{"formula": "ScSbTe3", "sg": "Pnma", "xc": "hybrid DFT (HSE06)", "theoretical smallest direct gap [eV]": 1.18}
{"formula": "monoclinic AlNbO4", "sg": "C2/m", "xc": "DFT (r2SCAN)", "theoretical smallest direct gap [eV]": 3.77}
{"formula": "Al2GeTe", "sg": "I-42d", "xc": "hybrid DFT (HSE06)", "theoretical smallest direct gap [eV]": 1.63, "theoretical SOC-corrected band gap [eV]": 1.47}
{"formula": "Zn3In2Te6", "sg": "R3", "xc": "hybrid DFT (HSE06)", "theoretical smallest direct gap [eV]": 1.57, "theoretical SOC-corrected band gap [eV]": 1.27}
{"formula": "K2SiN2", "sg": "I-42d", "xc": "hybrid DFT (HSE06)", "theoretical smallest direct gap [eV]": 1.39}
{"formula": "Cs2SiI6", "sg": "Fm-3m", "xc": "hybrid DFT (HSE06)", "theoretical smallest direct gap [eV]": 0.81}
{"formula": "orthorhombic SiS2", "xc": "hybrid DFT (HSE06)", "theoretical smallest direct gap [eV]": 4.36}
{"formula": "Tutton salt Cs2Cu(SO4)2·6H2O", "xc": "r2SCAN+U+rVV10", "theoretical smallest direct gap [eV]": 2.75}
{"formula": "C11H15BF2", "sg": "P-1", "xc": "HSE06+D3", "theoretical smallest direct gap [eV]": 4.48, "mass density [g/cc]": 1.31, "energy relative to competing phases [meV atom⁻¹]": 70}
{"formula": "Zr2MoO6", "sg": "P-1", "xc": "hybrid DFT (HSE06)", "theoretical smallest direct gap [eV]": 1.88, "mass density [g/cc]": 6.17}
{"formula": "Bi2InSe4I", "sg": "C2/m", "xc": "hybrid DFT (HSE06)", "theoretical smallest direct gap [eV]": 1.72}
{"formula": "Sr2Ti3O8", "sg": "C2/m", "xc": "hybrid DFT (HSE06)", "theoretical smallest direct gap [eV]": 4.67, "theoretical SOC-corrected band gap [eV]": 4.49}
{"formula": "LaBi3Ni4O12", "sg": "P1", "xc": "hybrid DFT (HSE06)", "theoretical smallest direct gap [eV]": 0.75}
{"formula": "chalcopyrite LiAlTe2", "xc": "hybrid DFT (HSE06)", "theoretical smallest direct gap [eV]": 3.13}
{"formula": "CaGeTe2", "sg": "R-3m", "xc": "hybrid DFT (HSE06)", "theoretical smallest direct gap [eV]": 2.08}
{"formula": "ZrSnO4", "sg": "P2/c", "xc": "hybrid DFT (HSE06)", "theoretical smallest direct gap [eV]": 5.47, "mass density [g/cc]": 6.25, "energy relative to competing phases [meV atom⁻¹]": 37}
{"formula": "KGe2N3", "sg": "Cmc21", "xc": "hybrid DFT (HSE06)", "theoretical smallest direct gap [eV]": 3.25}
{"formula": "scheelite-type NaYMo2O8", "sg": "I-4", "xc": "hybrid DFT (HSE06)", "theoretical smallest direct gap [eV]": 4.69}
{"formula": "half-Heusler TiPtGe", "sg": "F-43m", "xc": "hybrid DFT (HSE06)", "theoretical smallest direct gap [eV]": 2.55, "theoretical SOC-corrected band gap [eV]": 1.52}
{"formula": "AlPSe2S2", "sg": "C2", "xc": "hybrid DFT (HSE06)", "theoretical smallest direct gap [eV]": 3.48, "mass density [g/cc]": 2.28, "energy relative to competing phases [meV atom⁻¹]": 5}
{"formula": "scheelite-type HfGeO4", "xc": "hybrid DFT (HSE06)", "theoretical smallest direct gap [eV]": 6.40}
{"formula": "AlVO3", "sg": "P-1", "xc": "r2SCAN+U", "theoretical smallest direct gap [eV]": 1.59}
{"formula": "MgCr2Se4", "sg": "Fd-3m", "xc": "hybrid DFT (HSE06)", "theoretical smallest direct gap [eV]": 2.11}
{"formula": "(SeOF3)(PF6)", "sg": "Pnma", "xc": "hybrid DFT (HSE06)", "theoretical smallest direct gap [eV]": 4.29}